Computed values

Zn0.52Sn0.48Ox glass by r2SCAN+rVV10 (remark: a learned potential made the glass) → mean Born charge of O -2.07 e, mean Born charge of Sn 3.99 e, mean Born charge of Zn 2.20 e
Zr0.9La0.1O1.95 glass by r2SCAN+rVV10 (remark: a learned potential made the glass) → mean Born charge of La 4.37 e, mean Born charge of O -2.61 e, mean Born charge of Zr 5.17 e
amorphous Ge15Te50S35 by r2SCAN+rVV10 (remark: a learned potential made the glass; the alloy has partly unmixed) → mean Born charge of Ge 2.86 e, mean Born charge of S -1.67 e, mean Born charge of Te 0.32 e
amorphous Ge25Sb15Se60 by r2SCAN+rVV10 (remark: a learned potential made the glass) → mean Born charge of Ge 2.44 e, mean Born charge of Sb 2.65 e, mean Born charge of Se -1.67 e
amorphous Ge16Sb16Se68 by r2SCAN+rVV10 (remark: a learned potential made the glass) → mean Born charge of Ge 2.47 e, mean Born charge of Sb 2.73 e, mean Born charge of Se -1.22 e
Y2O3-Al2O3-SiO2 glass (molar ratio 24:21:55) by r2SCAN+rVV10 (remark: a learned potential made the glass) → mean Born charge of Al 2.71 e, mean Born charge of O -1.87 e, mean Born charge of Si 3.16 e, mean Born charge of Y 3.61 e
Hf0.56Si0.26La0.18O1.91 glass by r2SCAN+rVV10 (remark: a learned potential made the glass) → mean Born charge of Hf 4.80 e, mean Born charge of La 4.20 e, mean Born charge of O -2.26 e, mean Born charge of Si 3.40 e
amorphous Ta69Si21Pb10 oxide by r2SCAN+rVV10 (remark: a learned potential made the glass) → mean Born charge of O -2.31 e, mean Born charge of Pb 3.18 e, mean Born charge of Si 3.96 e, mean Born charge of Ta 5.90 e
Si0.81N0.12O0.07 glass (mass density 2.475 g cm⁻³) by r2SCAN+rVV10 (remark: a learned potential made the glass) → mean Born charge of N -3.45 e, mean Born charge of O -2.55 e, mean Born charge of Si 0.73 e
silicon calcium oxynitride glass (Ca/(Si+Ca) = 0.42, N/(N+O) = 0.18) by r2SCAN+rVV10 (remark: a learned potential made the glass) → mean Born charge of Ca 2.37 e, mean Born charge of N -2.14 e, mean Born charge of O -1.86 e, mean Born charge of Si 3.04 e
amorphous Al75P25 oxide by r2SCAN+rVV10 (remark: a learned potential made the glass) → mean Born charge of Al 2.81 e, mean Born charge of O -1.71 e, mean Born charge of P 3.55 e
amorphous In68Ge19Zn13 oxide by r2SCAN+rVV10 (remark: a learned potential made the glass) → mean Born charge of Ge 3.45 e, mean Born charge of In 3.27 e, mean Born charge of O -2.06 e, mean Born charge of Zn 2.18 e
Hf0.63Ta0.19Y0.12Si0.06O2.04 glass by r2SCAN+rVV10 (remark: a learned potential made the glass) → mean Born charge of Hf 4.99 e, mean Born charge of O -2.43 e, mean Born charge of Si 3.60 e, mean Born charge of Ta 5.69 e, mean Born charge of Y 4.06 e
amorphous In73Sn27 oxide by r2SCAN+rVV10 (remark: a learned potential made the glass) → mean Born charge of In 3.31 e, mean Born charge of O -2.13 e, mean Born charge of Sn 4.00 e
Al0.78Mg0.22O1.39 glass by r2SCAN+rVV10 (remark: a learned potential made the glass) → mean Born charge of Al 2.68 e, mean Born charge of Mg 2.03 e, mean Born charge of O -1.83 e
Ta0.67Ba0.33O2 glass by r2SCAN+rVV10 (remark: a learned potential made the glass) → mean Born charge of Ba 2.86 e, mean Born charge of O -2.26 e, mean Born charge of Ta 5.34 e
Zr0.5Bi0.4Ti0.1O1.8 glass by r2SCAN+rVV10 (remark: a learned potential made the glass) → mean Born charge of Bi 4.20 e, mean Born charge of O -2.65 e, mean Born charge of Ti 4.96 e, mean Born charge of Zr 5.25 e
Se0.95Sb0.05 glass by r2SCAN+rVV10 (remark: a learned potential made the glass) → mean Born charge of Sb 2.67 e, mean Born charge of Se -0.14 e
amorphous Hf63Si27Ta10 oxide by r2SCAN+rVV10 (remark: a learned potential made the glass) → mean Born charge of Hf 4.80 e, mean Born charge of O -2.20 e, mean Born charge of Si 3.55 e, mean Born charge of Ta 5.32 e
Si0.66Zr0.23Zn0.11O1.89 glass by r2SCAN+rVV10 (remark: a learned potential made the glass) → mean Born charge of O -1.85 e, mean Born charge of Si 3.40 e, mean Born charge of Zn 2.04 e, mean Born charge of Zr 4.44 e
Ba0.45Te0.55O1.55 glass by r2SCAN+rVV10 (remark: a learned potential made the glass) → mean Born charge of Ba 2.78 e, mean Born charge of O -1.89 e, mean Born charge of Te 3.04 e
S0.38Sb0.33As0.29 glass by r2SCAN+rVV10 (remark: a learned potential made the glass) → mean Born charge of As -0.01 e, mean Born charge of S -2.13 e, mean Born charge of Sb 2.46 e
amorphous Zr91Y9 oxide by r2SCAN+rVV10 (remark: a learned potential made the glass) → mean Born charge of O -2.59 e, mean Born charge of Y 3.99 e, mean Born charge of Zr 5.17 e
amorphous La50Lu50 oxynitride with 13% N by r2SCAN+rVV10 (remark: a learned potential made the glass) → mean Born charge of La 4.04 e, mean Born charge of Lu 3.42 e, mean Born charge of N -3.12 e, mean Born charge of O -2.58 e
amorphous Si70Y30 oxynitride with 31% N by r2SCAN+rVV10 (remark: a learned potential made the glass) → mean Born charge of N -2.30 e, mean Born charge of O -1.98 e, mean Born charge of Si 3.19 e, mean Born charge of Y 3.68 e
amorphous Si55Sr24Na21 oxide by r2SCAN+rVV10 (remark: a learned potential made the glass) → mean Born charge of Na 1.08 e, mean Born charge of O -1.69 e, mean Born charge of Si 2.99 e, mean Born charge of Sr 2.39 e
amorphous Si58Al42 oxynitride with 28% N by r2SCAN+rVV10 (remark: a learned potential made the glass) → mean Born charge of Al 2.78 e, mean Born charge of N -2.16 e, mean Born charge of O -1.84 e, mean Born charge of Si 3.21 e
Sb0.38S0.24Te0.24Se0.14 glass by r2SCAN+rVV10 (remark: a learned potential made the glass) → mean Born charge of S -2.60 e, mean Born charge of Sb 3.56 e, mean Born charge of Se -2.36 e, mean Born charge of Te -1.72 e
Ti0.74Ba0.26O1.74 glass by r2SCAN+rVV10 (remark: a learned potential made the glass) → mean Born charge of Ba 2.91 e, mean Born charge of O -2.45 e, mean Born charge of Ti 4.74 e
In0.64Zn0.23W0.13O1.58 glass by r2SCAN+rVV10 (remark: a learned potential made the glass) → mean Born charge of In 3.36 e, mean Born charge of O -2.17 e, mean Born charge of W 6.08 e, mean Born charge of Zn 2.19 e
Si0.61Al0.27B0.12O1.8 glass by r2SCAN+rVV10 (remark: a learned potential made the glass) → mean Born charge of Al 2.68 e, mean Born charge of B 2.15 e, mean Born charge of O -1.62 e, mean Born charge of Si 3.19 e
amorphous Zr90Hf10 oxide by r2SCAN+rVV10 (remark: a learned potential made the glass) → mean Born charge of Hf 5.13 e, mean Born charge of O -2.60 e, mean Born charge of Zr 5.21 e